| Compound | Space group | Theory | Result |
|---|---|---|---|
| monoclinic LaSbO₃ | P2₁/m, monoclinic | r²SCAN+rVV10 | formation energy -2.6 eV/atom |
| rhombohedral RbCeSeS | R3m, rhombohedral | r²SCAN+rVV10 | conduction-band effective mass 12.00 m_e |